Computed values

| Compound | Space group | Case | Functional | Remark | ¹⁷⁷Hf Fermi contact hyperfine interaction [MHz] | Dipolar ¹⁷⁷Hf hyperfine coupling constant T (A∥ = a_iso + 2T) [MHz] |
|---|---|---|---|---|---|---|
| monoclinic HfO₂ | P2₁/c, no. 14 | Lu-Zr pair (Lu(Hf)–Zr(Hf)), charge 0, spin 1/2, about C1 symmetry, nucleus: Hf with 7 O at 2.04 to 2.20 Å, 2.11 Å from the atom with the most spin | PBEsol on HSE06 geometries | the isotropic part lacks core polarization | -13.1 | -0.36 |